| crystal | symmetry | case | method | result |
|---|---|---|---|---|
| triclinic Th$_2$SnPbS$_6$ | P-1, #2 | superlattice, 2/2 stacking | MACE-MPA-0+D3(BJ) (machine-learned potential) | G$_H$ 28.97 GPa; polycrystalline Young's modulus (Hill) 75.01 GPa; Poisson's ratio ν$_H$ in the Hill approximation 0.295; aggregate compressional wave velocity V$_P$ 3.857 km/s; isotropic aggregate V$_S$ 2.081 km/s; θ$_D$ from elastic constants 238.5 K |
| tetragonal NaPoSe$_2$ | I4$_1$/amd, #141 | - | PET-MAD-S 1.6 (machine-learned potential) | G$_H$ 20.58 GPa; polycrystalline Young's modulus (Hill) 52.92 GPa; C11 104.3 GPa; C12 21.04 GPa; C13 12.35 GPa; C33 75.93 GPa |
| tetragonal FeCoZnSi | P4/mmm, #123 | superlattice, 1/1 stacking | PET-OMat-S (machine-learned potential) | G$_H$ 92.30 GPa; polycrystalline Young's modulus (Hill) 235.1 GPa; C11 306.1 GPa; C12 93.56 GPa; C13 135.9 GPa; C33 220.8 GPa |
| Nb3Co | Pm-3n | - | SevenNet-0 (machine-learned potential) | G$_H$ 49.46 GPa; polycrystalline Young's modulus (Hill) 137.2 GPa; C11 287.4 GPa; C12 159.6 GPa; C44 41.64 GPa; maximum zone-centre vibrational frequency of the computational cell 225.1 cm^-1 |
| HfTiCo2Pd2In2 | P4/nmm | superlattice, 2/2 stacking | PET-OMat-S (machine-learned potential) | G$_H$ 41.25 GPa; polycrystalline Young's modulus (Hill) 112.8 GPa; C11 196.5 GPa; C12 85.49 GPa; C13 138.1 GPa; C33 165.5 GPa |
| monoclinic CrMoB$_3$ | C2/m, #12 | superlattice, 2/2 stacking | MACE-MPA-0 (machine-learned potential) | G$_H$ 193.6 GPa; polycrystalline Young's modulus (Hill) 482.4 GPa; Poisson's ratio ν$_H$ in the Hill approximation 0.246; aggregate compressional wave velocity V$_P$ 9.144 km/s; isotropic aggregate V$_S$ 5.309 km/s; θ$_D$ from elastic constants 852.1 K |
| tetragonal Ti$_2$Co$_4$CuRh | P4/mmm, #123 | superlattice, 1/1 stacking | MACE-MPA-0 (machine-learned potential) | G$_H$ 99.61 GPa; polycrystalline Young's modulus (Hill) 257.8 GPa; C11 301.4 GPa; C12 131.7 GPa; C13 181.1 GPa; C33 294.0 GPa |
| orthorhombic Ba$_2$Cu$_2$AsSb | Pmma, #51 | - | PET-OMat-S (machine-learned potential) | G$_H$ 30.69 GPa; polycrystalline Young's modulus (Hill) 76.11 GPa; maximum zone-centre vibrational frequency of the computational cell 176.4 cm^-1; Poisson's ratio ν$_H$ in the Hill approximation 0.240; aggregate compressional wave velocity V$_P$ 3.871 km/s; isotropic aggregate V$_S$ 2.265 km/s |